monoclinic Mg3VO4 [P2/c], neutral vanadium-on-Mg antisite defect (site 2 of 3), periodic cell with 32 atoms by HSE → theoretical largest energy gap near the Fermi level 2.905 eV, theoretical HOMO-LUMO gap 2.905 eV, net μ_spin per cell 3 μB, max. atomic spin moment m_s 2.598 μB
orthorhombic AgBi3O4Br2 [Amm2], Pb atom occupying a Bi lattice site (site 2 of 3), 1-in-9 replacement by HSE → theoretical largest energy gap near the Fermi level 2.021 eV, theoretical HOMO-LUMO gap 2.021 eV, net μ_spin per cell 1 μB, max. atomic spin moment m_s 0.488 μB
tetragonal K2LiScCl6 [I4/m], Tl atom occupying a K lattice site, 1-in-10 replacement by HSE → theoretical largest energy gap near the Fermi level 5.347 eV, theoretical HOMO-LUMO gap 5.347 eV
tetragonal In4Ga2P3As3 [P-4m2] by HSE12s → theoretical largest energy gap near the Fermi level 1.120 eV, theoretical HOMO-LUMO gap 1.120 eV
Sc2GaAl2N5 [Imm2] by r²SCAN → theoretical largest energy gap near the Fermi level 2.860 eV, theoretical HOMO-LUMO gap 2.860 eV
MgMoN2 [P63/mmc], W substituting for Mo, 1 in 8 by HSE → theoretical largest energy gap near the Fermi level 1.214 eV, theoretical HOMO-LUMO gap 1.214 eV
triclinic Sn2Si5CGe6 [P1], Al atom occupying a Sn lattice site (site 1 of 2), 1-in-6 replacement by HSE → theoretical largest energy gap near the Fermi level 0.808 eV, theoretical HOMO-LUMO gap 0.000 eV
MnGeCl4 [C2/m] by HSE → theoretical largest energy gap near the Fermi level 3.991 eV, theoretical HOMO-LUMO gap 3.991 eV, max. atomic spin moment m_s 4.613 μB
hexagonal CsMgI3 [P63/mmc], S atom occupying an I lattice site, 1-in-18 replacement by M06-SX → theoretical largest energy gap near the Fermi level 2.801 eV, theoretical HOMO-LUMO gap 1.637 eV, net μ_spin per cell 1 μB, max. atomic spin moment m_s 0.497 μB; vs experimental value: undoped CsMgI3 (CsNiCl3 type, P63/mmc): band gap 4.8 eV (approximate value)
orthorhombic Cd6Se5Te [Pmm2], neutral Te interstitial, periodic cell with 24 atoms by r²SCAN → theoretical largest energy gap near the Fermi level 0.526 eV, theoretical HOMO-LUMO gap 0.526 eV
Hf2Pt3S7Se3, neutral Pt-on-Hf antisite (next to 1 S and 5 Se) in a sheet, 30-atom cell by BEEF-vdW → theoretical largest energy gap near the Fermi level 0.940 eV, theoretical HOMO-LUMO gap 0.940 eV
monoclinic AgNCO [P21/m], Ge atom occupying a C lattice site, x_Ge = 6.25% by MS0 (remark: doubtful: the cells may differ in a second way, such as a distortion that only some of them made, so their differences needn't come from the stated change) → theoretical largest energy gap near the Fermi level 2.417 eV, theoretical HOMO-LUMO gap 2.417 eV